Q: What does HSE06-D3(BJ)//r2SCAN+rVV10 with a ωB97M-V cluster correction give for the etch step (*Si)Si(OH)3 + H2O(g) → *SiH + Si(OH)4(g) (H2O breaking the last Si-Si back bond; once the site has reacted with 2 H2O) on H/Si(111) at a coverage of one H on every top-layer Si atom (1.15 nm² cell) (remark: not checked against measurements)?
A: The adsorption energy E_ads before reaction (negative = exothermic) is -0.47 eV.

Q: What does HSE06-D3(BJ)//r2SCAN+rVV10 with a CCSD(T) cluster correction give for the etch step (*O)SiF3 + H2O(g) → *OH + SiF3(OH)(g) (H2O breaking the last Si-O back bond; once the site has reacted with 1 HF) on a-SiO2 with 4.1 F atoms/nm² (at the Si that starts bonded to F at 1.56, F at 1.57, F at 1.57 and O at 1.61 Å, whose 1.61 Å bond breaks, 1.45 nm² cell) (remark: not checked against measurements; one patch of a glass that a learned potential made; one site of one small amorphous model; the surface is metastable, as it has a lower form)?
A: The adsorption energy E_ads before reaction (negative = exothermic) is -0.27 eV, the reaction energy from separated reactants to separated products is 0.16 eV, the reaction energy from separated reactants to adsorbed products is -0.48 eV and the E_des of the gaseous product is 0.64 eV.